Computed values

InGaZnO4 in a low-density amorphous state at 5.24 g/cm³, O atom (bonded to 1 In, 1 Ga and 1 Zn; 3.23 Å from the defect) at interstitial H (charge -1; as a hydroxyl; nearest metals Zn at 2.5 Å, In at 2.7 Å, In at 2.9 Å, Zn at 3.0 Å and In at 3.4 Å) by HSE06 on r²SCAN geometries (remark: such values missed their lab check; a learned potential made the glass; the structure isn't a minimum in HSE06; it may ionize in a larger cell; metals trap two of the electrons, and in HSE06 such forms are almost never as stable as charge +1) -> C_Q(¹⁷O) -2.47 MHz